Simulation summary

Within r2SCAN+D3(BJ), vanadium ditelluride in P-3m1, No. 164 (+2.4% shear strain between [1-100] and [0001]) (remark: doubtful: the cells may be in different spin or electronic states, so their differences needn't come from the stated change) is found to have a density of states within about 0.2 eV of the Fermi energy of 0.662 states/eV per atom, a mean Fermi velocity ⟨vF⟩ of 2.586 10⁵ m/s, a spin polarization near EF of 69.80 %, a largest single-site spin moment (m_max) of 1.639 μB, a total energy per atom referenced to zero strain of -0.447 meV atom⁻¹ and a shearing stress of 0.292 GPa.